DFT results

PBEsol predicts that the (100) surface of Ti2Cu3Al in Cmmm (8.3 Å film) has an average nearest-neighbor distance of 2.540 Å, a height difference between the highest and lowest nuclei in the film of 6.555 Å and a separation of the closest pair of atoms of 2.492 Å.